r2SCAN+rVV10 predicts that the reaction H2O(g) + H* → OH* + H2(g) (exchange with a surface group; the molecule's H atom bonds to the surface group's H atom, and the rest of the molecule stays on the surface) at a surface Al atom on AlN(0001) surface with hydrogen adatoms (H on three top atoms in four, 1.00 nm² cell) has a zero-point energy correction to the adsorption energy before reaction of 0.11 eV and a ZPE correction to the reaction energy, separated reactants → separated products of -0.09 eV. r2SCAN+rVV10 predicts that the reaction O-H* + SiH3(NiPr2) → O-SiH3* + HNiPr2 (first ligand exchange) on hydroxylated bixbyite In2O3(111), with 3.4 bridging OH per nm² (1.78 nm² cell) has a zero-point energy correction to the adsorption energy before reaction of 0.04 eV and a ZPE correction to the reaction energy, separated reactants → separated products of 0.05 eV.